| crystal | symmetry | functional | volume [Å³/atom] |
|---|---|---|---|
| SrCaSb | Pnma | r2SCAN+rVV10 | 34 |
| orthorhombic PbIBr | Pnma, no. 62 | r2SCAN+rVV10 | 33 |